| Compound | Space group | Method | Result |
|---|---|---|---|
| KSn3As3 | No. 62 | HSE06 hybrid DFT | calculated min. direct gap 1.11 eV; bandgap calculated with spin–orbit coupling (SOC) 0.86 eV; calculated lowest direct energy gap with spin–orbit effects 1.09 eV |
| Eu2PtH4 | I4/mmm | HSE06 hybrid DFT | calculated min. direct gap 0.71 eV |
| NiScGaO4 | Imma | r²SCAN+U | second-order elastic constant C11 309 GPa; second-order elastic constant C12 121 GPa; second-order elastic constant C13 152 GPa; second-order elastic constant C22 339 GPa; second-order elastic constant C23 142 GPa; second-order elastic constant C33 271 GPa |
| rubidium arsenate | No. 62 | r2SCAN meta-GGA | E(VB) − E(VB−1) 0.00 eV |
| LaNiIn | No. 189 | r2SCAN meta-GGA | principal EFG component V_zz at the La site 6.39 ×10²¹ V/m²; La-site field-gradient asymmetry parameter 0.00; La NQCC (absolute value) 31.8 MHz; highest La NQR frequency 6.82 MHz; principal EFG component V_zz at the In site 1.80 ×10²¹ V/m²; In-site field-gradient asymmetry parameter 0.01 |
| Ca3Mg4Cu2 | C2/m | r2SCAN meta-GGA | width of the photon-energy range with hyperbolic dispersion 0.00 eV; average interband ε₂ between 800 and 2500 nm 43 |
| Fr2WF6 | I4/mmm | r²SCAN+U | conduction-band density-of-states effective mass 8.7 m_e; N_c at room temperature 6.4e+20 cm^-3; energy separation to the next conduction band of the same spin 1.45 eV; separation between the spin-up and spin-down conduction band minima 1.01 eV; density-of-states mass m_d* for holes 30 m_e; effective DOS N_v (T = 300 K) 4.1e+21 cm^-3 |
| BaMgBiH | No. 156 | r²SCAN+rVV10 | E_f -0.8 eV atom⁻¹ |